Simulation summary

With optB88-vdW, we obtain for Ca3AuIn3SiGe (space group No. 174) (remark: doubtful: it includes the strain energy of another functional's geometry) an energy of mixing ΔE_mix (reference states: Ca3AuIn3Ge2 and Ca3AuIn3Si2, both in space group P-62m) of 0.076 meV atom⁻¹.